Simulation summary

Within r2SCAN+D3(BJ), monoclinic zinc tantalate (ZnTa<sub>2</sub>O<sub>6</sub>) in No. 12 (on the lattice of CdTa2O6) is found to have a calculated electronic band gap of 4.4 eV. Measurements on unstrained ZnTa2O6 (Pbcn) find a band gap of 4.36 eV.

Within EV93, NaCaBN2 in I-4m2 is found to have a calculated electronic band gap of 2.4 eV.

orthorhombic CdCu<sub>2</sub>S<sub>4</sub>Si in No. 31 (-1.5% uniaxial strain along [010]) was studied in GLLB-SC, where its calculated electronic band gap equals 2.6 eV. When unstrained CdCu2S4Si (orthorhombic, Pmn21) is measured, the band gap is 2.45 eV.

monoclinic Al<sub>3</sub>InP<sub>2</sub>Sb<sub>2</sub> in No. 8 (-1% biaxial strain in the (001) plane) was studied in HSE06, where its calculated electronic band gap equals 1.5 eV.

LaAuZn2 in R3m was studied in rMS-RPBEl, where its calculated electronic band gap equals 0.0 eV.

Within HISS, Ba2GeO4 in I4/mmm (+2% uniaxial strain along [001], other dimensions held) is found to have a calculated electronic band gap of 5.2 eV.

Within HSE06, ordered Cd0.25Hg0.75S0.25Se0.25Te0.5 in Cm is found to have a calculated electronic band gap of 0.3 eV.

Within HSE06, hexagonal Au<sub>5</sub>Sc in No. 189 is found to have a calculated electronic band gap of 0.0 eV.

hexagonal CuRbSe in No. 187 (on the lattice of KCuSe) was studied in HSE06, where its calculated electronic band gap equals 1.5 eV.

Within PBEsol+SOC, tetragonal gadolinium vanadate (GdVO<sub>4</sub>) in No. 88 is found to have a calculated electronic band gap of 2.8 eV.

Within evGW0@r2SCAN, Ca2Ti2SnO8 in C2/m is found to have a calculated electronic band gap of 5.8 eV.

Within HSE06, rhombohedral CCu<sub>2</sub>Ti<sub>2</sub> in No. 166 is found to have a calculated electronic band gap of 0.0 eV.

monoclinic GeSiW<sub>2</sub> in No. 10 (on the lattice of Ti2SiGe) was studied in r²SCAN, where its calculated electronic band gap equals 0.0 eV.

Within HSE06, YGa2Ge2 in I4/mmm is found to have a calculated electronic band gap of 0.0 eV.

rhombohedral HILu in No. 166 was studied in r²SCAN, where its calculated electronic band gap equals 0.0 eV.

cubic AlN<sub>4</sub>Sc<sub>3</sub> in No. 221 (+4.5% biaxial strain in the (001) plane, other dimensions held) was studied in rMS-RPBEl, where its calculated electronic band gap equals 0.7 eV.